Q: What does DFT (PBEsol) give for the non-polar Pbcn phase of HfO2 with 6.25% of the cations replaced by La and 6.25% by V (stress-free, Hf28La2V2O64 SQS supercell, one configuration) (remark: not checked against measurements)?
A: The smallest pseudocubic lattice constant is 4.949 Å, the length of the middle pseudocubic axis is 5.180 Å and the longest pseudocubic lattice parameter is 5.680 Å.

Task: estimate the DFT-LDA result for tetragonal (P42/nmc) ZrO2 with Al on 3.12% of the cation sites and Cl on 1.56% of the anion sites (stress-free, one quasi-random Zr31AlO63Cl cell) (remark: not checked against measurements).
Answer: smallest pseudocubic lattice constant 5.042 Å, length of the middle pseudocubic axis 5.042 Å and longest pseudocubic lattice parameter 5.126 Å

Q: What does r2SCAN meta-GGA give for polar orthorhombic (Pca21) HfO2 with Y on 6.25% of the cation sites and compensating vacancies on 1.56% of the O sites (lattice-matched to the polar phase's (111) plane under +2% biaxial strain, own minimum-energy orientation, cation disorder from a single Hf30Y2O63 SQS) (remark: not checked against measurements)?
A: The smallest pseudocubic lattice constant is 5.090 Å, the length of the middle pseudocubic axis is 5.121 Å and the longest pseudocubic lattice parameter is 5.305 Å.

Task: estimate the r2SCAN meta-GGA result for Si,Sn co-doped antipolar orthorhombic Pbca ZrO2 with 6.25% Si and 6.25% Sn on the cation sites (stress-free, Zr28Si2Sn2O64 SQS supercell, one configuration) (remark: not checked against measurements).
Answer: smallest pseudocubic lattice constant 5.017 Å, length of the middle pseudocubic axis 5.100 Å and longest pseudocubic lattice parameter 5.229 Å

Task: estimate the r2SCAN meta-GGA result for polar orthorhombic (Pca21) Hf0.5Zr0.5O2 with Sn on 6.25% of the cation sites (lattice-matched to the polar phase's (001) plane under -2% biaxial strain, own minimum-energy orientation, cation disorder from a single Hf15Zr15Sn2O64 SQS) (remark: not checked against measurements).
Answer: smallest pseudocubic lattice constant 4.946 Å, length of the middle pseudocubic axis 5.170 Å and longest pseudocubic lattice parameter 5.295 Å

Task: estimate the DFT-LDA result for 12.5 cat% La-doped t-HfO2 (P42/nmc) with charge-compensating vacancies on 3.12% of the oxygen sites and dopants filling, one after another, neighboring cation layers normal to the polar-phase b axis (variable-cell relaxation to zero stress, Hf28La4O62 supercell) (remark: not checked against measurements; the tetragonal cell is distorted, and is tetragonal only on average).
Answer: smallest pseudocubic lattice constant 5.085 Å, length of the middle pseudocubic axis 5.104 Å and longest pseudocubic lattice parameter 5.106 Å

Task: estimate the HSE06 hybrid DFT result for lanthanum and molybdenum co-doped tetragonal-phase HfO2 (P42/nmc), at 12.5% and 6.25% of cation sites, respectively (stress-free, Hf26La4Mo2O64 SQS supercell, one configuration) (remark: not checked against measurements; the tetragonal cell is distorted, and is tetragonal only on average).
Answer: smallest pseudocubic lattice constant 5.143 Å, length of the middle pseudocubic axis 5.145 Å and longest pseudocubic lattice parameter 5.334 Å

Task: estimate the HSE06 hybrid DFT result for monoclinic P21/c Hf0.5Zr0.5O2 co-doped with Ba (3.12%) and Ta (6.25%) on the cation sublattice (stress-free, Zr15Hf14Ta2BaO64 SQS supercell, one configuration) (remark: not checked against measurements).
Answer: smallest pseudocubic lattice constant 5.156 Å, length of the middle pseudocubic axis 5.202 Å and longest pseudocubic lattice parameter 5.322 Å

Task: estimate the DFT-LDA result for polar orthorhombic (Pca21) HfO2 with Gd on 6.25% of the cation sites and compensating vacancies on 1.56% of the O sites (lattice-matched to the polar phase's (001) plane under +1% biaxial strain, own minimum-energy orientation, cation disorder from a single Hf30Gd2O63 SQS) (remark: not checked against measurements).
Answer: smallest pseudocubic lattice constant 4.970 Å, length of the middle pseudocubic axis 5.046 Å and longest pseudocubic lattice parameter 5.251 Å

Q: What does r2SCAN meta-GGA give for Sc-substituted Pbca HfO2 (antipolar orthorhombic), Sc/(all cations) = 12.5%, compensating O vacancy site fraction = 3.12% (lattice-matched to the polar phase's (001) plane under -2% biaxial strain, own minimum-energy orientation, cation disorder from a single Hf28Sc4O62 SQS) (remark: not checked against measurements)?
A: The smallest pseudocubic lattice constant is 4.940 Å, the length of the middle pseudocubic axis is 5.116 Å and the longest pseudocubic lattice parameter is 5.237 Å.

Task: estimate the r2SCAN+rVV10 result for monoclinic P21/c Hf0.5Zr0.5O2 co-doped with Zn (3.12%) and W (3.12%) on the cation sublattice (stress-free, Hf15Zr15ZnWO64 SQS supercell, one configuration) (remark: not checked against measurements).
Answer: smallest pseudocubic lattice constant 5.099 Å, length of the middle pseudocubic axis 5.197 Å and longest pseudocubic lattice parameter 5.264 Å

Q: What does DFT (PBEsol) give for antipolar orthorhombic (Pbca) Hf0.5Zr0.5O2 with Se on 1.56% of the anion sites (stress-free, Hf16Zr16O63Se SQS supercell, one configuration) (remark: not checked against measurements)?
A: The smallest pseudocubic lattice constant is 5.032 Å, the length of the middle pseudocubic axis is 5.072 Å and the longest pseudocubic lattice parameter is 5.254 Å.

Task: estimate the DFT (PBEsol) result for polar orthorhombic (Pca21) ZrO2 with Ga on 6.25% of the cation sites and compensating vacancies on 1.56% of the O sites (lattice-matched to the polar phase's (001) plane under +3% biaxial strain, own minimum-energy orientation, cation disorder from a single Zr30Ga2O63 SQS) (remark: not checked against measurements).
Answer: smallest pseudocubic lattice constant 4.949 Å, length of the middle pseudocubic axis 5.192 Å and longest pseudocubic lattice parameter 5.405 Å

Task: estimate the DFT-LDA result for vacancy-compensated Y-doped HfO2 (monoclinic, P21/c) with 12.5% Y on cation sites and 3.12% vacancies on O sites (lattice-matched to the polar phase's (001) plane under +2% biaxial strain, own minimum-energy orientation, cation disorder from a single Hf28Y4O62 SQS) (remark: not checked against measurements).
Answer: smallest pseudocubic lattice constant 5.110 Å, length of the middle pseudocubic axis 5.117 Å and longest pseudocubic lattice parameter 5.291 Å

Task: estimate the DFT (PBEsol) result for polar orthorhombic (Pca21) ZrO2 with In on 6.25% of the cation sites and compensating vacancies on 1.56% of the O sites (lattice-matched to the polar phase's (001) plane under -2% biaxial strain, own minimum-energy orientation, cation disorder from a single Zr30In2O63 SQS) (remark: not checked against measurements).
Answer: smallest pseudocubic lattice constant 4.959 Å, length of the middle pseudocubic axis 5.152 Å and longest pseudocubic lattice parameter 5.281 Å

Q: What does DFT-LDA give for antipolar orthorhombic (Pbca) HfO2 with Sr on 6.25% of the cation sites and compensating vacancies on 3.12% of the O sites (clamped to the polar phase's (001) plane at 0% biaxial strain, in its own lowest orientation, one quasi-random Hf30Sr2O62 cell) (remark: not checked against measurements)?
A: The smallest pseudocubic lattice constant is 4.981 Å, the length of the middle pseudocubic axis is 5.067 Å and the longest pseudocubic lattice parameter is 5.206 Å.

Task: estimate the DFT (PBEsol) result for polar orthorhombic (Pca21) HfO2 with Sn on 6.25% of the cation sites (lattice-matched to the polar phase's (001) plane under -2% biaxial strain, own minimum-energy orientation, cation disorder from a single Hf30Sn2O64 SQS) (remark: not checked against measurements).
Answer: smallest pseudocubic lattice constant 4.917 Å, length of the middle pseudocubic axis 5.129 Å and longest pseudocubic lattice parameter 5.252 Å

Q: What does DFT-LDA give for vacancy-compensated Ag-doped HfO2 (monoclinic, P21/c) with 6.25% Ag on cation sites and 4.69% vacancies on O sites (stress-free, Hf30Ag2O61 SQS supercell, one configuration) (remark: not checked against measurements)?
A: The smallest pseudocubic lattice constant is 5.058 Å, the length of the middle pseudocubic axis is 5.130 Å and the longest pseudocubic lattice parameter is 5.239 Å.

Task: estimate the DFT-LDA result for tetragonal (P42/nmc) ZrO2 with Al on 12.5% of the cation sites and compensating vacancies on 3.12% of the O sites (clamped to the polar phase's (111) plane at +2% biaxial strain, in its own lowest orientation, one quasi-random Zr28Al4O62 cell) (remark: not checked against measurements; the tetragonal cell is distorted, and is tetragonal only on average).
Answer: smallest pseudocubic lattice constant 5.033 Å, length of the middle pseudocubic axis 5.058 Å and longest pseudocubic lattice parameter 5.162 Å

Q: What does DFT (PBEsol) give for polar orthorhombic (Pca21) HfO2 with La on 6.25% of the cation sites and compensating vacancies on 1.56% of the O sites (lattice-matched to the polar phase's (001) plane under +3% biaxial strain, own minimum-energy orientation, cation disorder from a single Hf30La2O63 SQS) (remark: not checked against measurements)?
A: The smallest pseudocubic lattice constant is 4.962 Å, the length of the middle pseudocubic axis is 5.195 Å and the longest pseudocubic lattice parameter is 5.417 Å.

Task: estimate the DFT (PBEsol) result for monoclinic (P21/c) ZrO2 with Ca on 6.25% of the cation sites and Mo on 6.25% of the cation sites (stress-free, one quasi-random Zr28Ca2Mo2O64 cell) (remark: not checked against measurements).
Answer: smallest pseudocubic lattice constant 5.129 Å, length of the middle pseudocubic axis 5.216 Å and longest pseudocubic lattice parameter 5.290 Å

Q: What does DFT-LDA give for vacancy-compensated Ho-doped ZrO2 (monoclinic, P21/c) with 6.25% Ho on cation sites and 1.56% vacancies on O sites (stress-free, Zr30Ho2O63 SQS supercell, one configuration) (remark: not checked against measurements)?
A: The smallest pseudocubic lattice constant is 5.120 Å, the length of the middle pseudocubic axis is 5.182 Å and the longest pseudocubic lattice parameter is 5.268 Å.

Q: What does r2SCAN meta-GGA give for orthorhombic Pbcn Hf0.5Zr0.5O2 (lattice-matched to the polar phase's (101) plane under +3% biaxial strain, own minimum-energy orientation, cation disorder from a single Hf16Zr16O64 SQS) (remark: not checked against measurements)?
A: The smallest pseudocubic lattice constant is 4.960 Å, the length of the middle pseudocubic axis is 5.202 Å and the longest pseudocubic lattice parameter is 5.709 Å.

Task: estimate the r2SCAN+rVV10 result for polar Pca2₁ ZrO2 with cation-site fractions of 6.25% La and 6.25% Nb (lattice-matched to the polar phase's (001) plane under -2% biaxial strain, own minimum-energy orientation, cation disorder from a single Zr28La2Nb2O64 SQS) (remark: not checked against measurements).
Answer: smallest pseudocubic lattice constant 4.995 Å, length of the middle pseudocubic axis 5.187 Å and longest pseudocubic lattice parameter 5.314 Å